Calculated properties

* amorphous Si<sub>3</sub>N<sub>4</sub> surface with 4.3 NH<sub>2</sub> nm⁻² and 4.3 NH nm⁻², reaction [C4H10O3Si]H* + HfCp(NMe2)3 → [C4H10O3Si]Hf(C5H5)(NMe2)2* + HNMe2 (HfCp(NMe2)3 = (cyclopentadienyl)tris(dimethylamido)hafnium) at a full inhibitor layer of butyltrihydroxysilane (bound by Si(nBu)(OH)3 + NH2* → SiC4H11O3* + NH3; 3.4 per nm²), less one molecule per cell,, A = 1.16 nm² per cell: r2SCAN+rVV10 (remark: not checked against measurements; its edge-sharing tetrahedra may be unusually reactive; one patch of a glass that a learned potential made; the reference layer relaxed to a lower form; the slab has a lower form) transition-state energy referenced to the reactants at infinite separation -1.11 eV, E<sub>a</sub> from the adsorbed state 0.02 eV, energy of the adsorbed products relative to the separated reactants -1.87 eV, reaction energy from the separated reactants to the separated products -1.46 eV
* amorphous HfO2 with 6.7 OH per nm², reaction O-H* + Hf(NMe2)4 → O-Hf(NMe2)3* + HNMe2 (Hf(NMe2)4 = tetrakis(dimethylamido)hafnium) at a full inhibitor layer of trimethoxy(phenyl)silane (bound by SiPh(OMe)3 + H* → SiC8H11O2* + CH4O; 2.5 per nm²), less one molecule per cell,, 1.19 nm² cell: HSE06-D3(BJ)//r2SCAN+rVV10 (remark: not checked against measurements; a higher saddle may lie on the way; a surface atom is drawn up, over an unknown barrier; an unconfirmed saddle; one patch of a glass that a learned potential made; the reference layer relaxed to a lower form) transition-state energy referenced to the reactants at infinite separation 0.06 eV, E<sub>a</sub> from the adsorbed state 1.11 eV, inhibitor-induced shift in transition-state energy (inhibited minus uninhibited surface, each at its best site) 2.11 eV
* amorphous SiO<sub>2</sub> film surface with an areal OH density of 4.1/nm², reaction O-H* + MoCp2H2 → O-MoH(C5H5)2* + H2 (MoCp2H2 = bis(cyclopentadienyl)dihydridomolybdenum) at a full inhibitor layer of (dimethylamino)trimethylsilane (bound by SiMe3(NMe2) + H* → SiC3H9* + C2H7N; 2.8 per nm²), A = 1.45 nm² per cell: optB88-vdW//r2SCAN+rVV10 (remark: not checked against measurements; from a constrained structure, not a true saddle; one patch of a glass that a learned potential made; the slab has a lower form) transition-state energy referenced to the reactants at infinite separation 2.78 eV, E<sub>a</sub> from the adsorbed state 3.57 eV, inhibitor-induced shift in transition-state energy (inhibited minus uninhibited surface, each at its best site) 2.95 eV
* clean Mo(110) surface, reaction [C4H9S]* + MoO2(acac)2 → acac* + [C4H9S]MoO2(acac) (MoO2(acac)2 = bis(acetylacetonato)dioxomolybdenum) at a full inhibitor layer of butanethiol (bound by BuSH → C4H9S* + ½ H2; 5.9 per nm²), less one molecule per cell,, A = 1.54 nm² per cell: optB88-vdW//r2SCAN+rVV10 (remark: not checked against measurements; from a constrained structure, not a true saddle) transition-state energy referenced to the reactants at infinite separation 1.74 eV, E<sub>a</sub> from the adsorbed state 2.74 eV